formula & symmetry & system & theory & remark & formation energy [eV] \\
\hline
TaWCo$_6$ & No. 187 & neutral N$_\text{i}$, 24-atom cell, μ$_i$ = μ$_i$(pure element) & PET-OMat-S (machine-learned potential) & - & 0.34 \\
Si$_2$P$_2$O & No. 36 & neutral V$_\text{P}$, 30-atom cell, μ$_i$ = μ$_i$(pure element) & GGA-PBE & - & 2.83 \\
B20 CoSi & P213 & neutral H interstitial, 32-atom cell, Si-rich & GGA-PBE & doubtful: it includes the strain energy of another functional's geometry & 1.06 \\
RbKH$_2$ & No. 166 & neutral V$_\text{Rb}$, 28-atom cell, μ$_i$ = μ$_i$(pure element) & DFT-LDA & doubtful: it includes the strain energy of another functional's geometry & 3.02 \\
lanthanum nickel borocarbide & No. 139 & neutral V$_\text{C}$, 30-atom cell, μ$_i$ = μ$_i$(pure element) & GGA-PBE & doubtful: it includes the strain energy of another functional's geometry & 0.93 \\
Ca$_3$Ag$_3$PAs$_2$ & No. 143 & neutral As$_\text{Ag}$, 27-atom cell, μ$_i$ = μ$_i$(pure element) & GGA-PBEsol & - & 1.47 \\
InAl$_2$N$_3$ & No. 8 & neutral V$_\text{Al}$ (site 2 of 4), 36-atom cell, μ$_i$ = μ$_i$(pure element) & GGA-PBE & - & 8.95 \\
Ba$_2$NbTiO$_6$ & No. 123 & neutral V$_\text{O}$ (next to 1 Nb and 1 Ti), 30-atom cell, μ$_i$ = μ$_i$(pure element) & optB88-vdW & doubtful: it includes the strain energy of another functional's geometry & 6.90 \\
PbTi$_3$O$_8$ & No. 65 & neutral V$_\text{O}$ (next to 1 O, 1 Pb and 2 Ti), 24-atom cell, μ$_i$ = μ$_i$(pure element) & GGA-PBEsol & - & 1.31 \\
Ti$_2$MoSi$_6$ & No. 21 & neutral O$_\text{i}$, 36-atom cell, μ$_i$ = μ$_i$(pure element) & GGA-PBEsol & - & -0.36 \\
rock-salt NaCl & Fm-3m & neutral Na vacancy, 54-atom cell, Cl-rich & PBEsol+D3(BJ) & - & 1.09 \\
Cd$_2$SnGeO$_6$ & No. 146 & neutral V$_\text{Ge}$, 40-atom cell, μ$_i$ = μ$_i$(pure element) & PET-OMat-S (machine-learned potential) & - & 10.27 \\
YNbMo₄ & F-43m & neutral antisite Nb on the Y sublattice, 24-atom cell, from the pure elements & PET-OMat-S (machine-learned potential) & - & 0.11 \\
SnGeSe$_4$ & No. 164 & neutral Sn$_\text{Se}$ (next to 3 Sn), 24-atom cell, μ$_i$ = μ$_i$(pure element) & PET-MAD-S 1.6 (machine-learned potential) & doubtful: it includes the strain energy of another functional's geometry & 0.80 \\
Al$_5$GaAs$_2$Sb$_4$ & No. 5 & neutral V$_\text{Al}$ (site 5 of 5), 36-atom cell, μ$_i$ = μ$_i$(pure element) & DFT-LDA & doubtful & 2.74 \\
HfZr$_2$N$_3$ & No. 8 & neutral V$_\text{N}$ (site 6 of 6), 36-atom cell, μ$_i$ = μ$_i$(pure element) & GGA-PBEsol & - & 3.56 \\
CdZnO$_2$ & No. 25 & neutral V$_\text{Cd}$, 32-atom supercell, +1% in-plane biaxial strain, (100)-oriented in the ordered crystal's frame, pure-element reservoirs & r²SCAN & doubtful: it includes the strain energy of another functional's geometry & 5.25 \\
Zr$_8$CN$_7$ & No. 2 & neutral C$_\text{i}$, 32-atom cell, μ$_i$ = μ$_i$(pure element) & PET-MAD-S 1.6 (machine-learned potential) & - & 4.06 \\
Al$_4$P$_3$Sb & No. 38 & neutral Sb$_\text{Al}$ (next to 2 P and 2 Sb), 32-atom cell, μ$_i$ = μ$_i$(pure element) & PET-OMat-S+D3(BJ) (machine-learned potential) & - & 2.14 \\
Mo$_3$ReTe$_8$ & No. 25 & neutral V$_\text{Mo}$ (site 3 of 3), 24-atom cell, μ$_i$ = μ$_i$(pure element) & r2SCAN+rVV10 & - & 3.21 \\
Ga2Al3Sb5 & Cm & neutral Al-on-Ga antisite (site 2 of 2), 30-atom cell, from the pure elements & MACE-MPA-0 (machine-learned potential) & - & 0.00 \\
ScGaN2 & R-3m & neutral O interstitial, 28-atom cell, from the pure elements & MACE-MPA-0 (machine-learned potential) & - & 0.81 \\
PbZnS2 & P63mc & neutral Pb vacancy, 32-atom cell, from the pure elements & r2SCAN+rVV10 & doubtful: it includes the strain energy of another functional's geometry & 3.17 \\
fluorite-type cobalt disilicide & - & neutral Si$_\text{i}$, 48-atom supercell, Co-rich conditions & GGA-PBEsol & doubtful: it includes the strain energy of another functional's geometry & 2.35 \\